DFT results

amorphous In–Sb–Te (14 at.% In, 10 at.% Sb and 76 at.% Te) was studied in r2SCAN+rVV10 (remark: a learned potential made the glass), where its mass density equals 5.802 g/cm3, its modulus of elasticity equals 21.398 GPa, its average CN equals 2.810, its average bond length equals 2.875 Å and its formation energy E_f equals -0.065 eV/atom.
amorphous HfNbTaOx (Hf:Nb:Ta = 52:31:17) was studied in r2SCAN+rVV10 (remark: a learned potential made the glass), where its mass density equals 7.283 g/cm3, its modulus of elasticity equals 106.508 GPa, its avg. CN of cations equals 5.962, its average bond length equals 2.037 Å and its formation energy E_f equals -3.292 eV/atom.
amorphous Si-Al-O-N (cation ratio Si:Al = 53:47, N/(N+O) = 0.42) was studied in r2SCAN+rVV10 (remark: a learned potential made the glass), where its mass density equals 2.915 g/cm3, its modulus of elasticity equals 166.396 GPa, its avg. CN of cations equals 4.117, its average bond length equals 1.762 Å and its formation energy E_f equals -2.200 eV/atom.
Fe–Ta–Si–P glass (56 at.% Fe, 10 at.% Ta, 16 at.% Si and 18 at.% P) was studied in r2SCAN meta-GGA (remark: a learned potential made the glass), where its mass density equals 7.94 g/cm3.
Within r2SCAN+rVV10, amorphous Cu–As–Te–Se (30 at.% Cu, 10 at.% As, 54 at.% Te and 6 at.% Se) (remark: a learned potential made the glass) is found to have a mass density of 6.36 g/cm3.
amorphous Ag8Se92 was studied in r2SCAN+rVV10 (remark: a learned potential made the glass), where its mass density equals 4.668 g/cm3, its modulus of elasticity equals 15.308 GPa, its average CN equals 2.387, its average bond length equals 2.447 Å and its formation energy E_f equals 0.088 eV/atom.
amorphous Fe90Nb5Ta5 was studied in r2SCAN meta-GGA (remark: a learned potential made the glass; some cells are partly ordered), where its mass density equals 8.41 g/cm3.
Within r2SCAN meta-GGA, Fe–Co–Zr–B glass (58 at.% Fe, 16 at.% Co, 5 at.% Zr and 21 at.% B) (remark: a learned potential made the glass) is found to have a mass density of 7.45 g/cm3.